With r2SCAN on HSE06 geometries, we obtain for Zn on Si's site next to Zn on Si's site in diamond cubic Si (Fd-3m) (charge 0, spin 1, about D3d symmetry) (remark: the ground state is unsure; probably depends on the cell's size) a net unpaired spin on all silicon atoms combined of 1.80 electrons and a net unpaired spin on all zinc atoms combined of 0.20 electrons.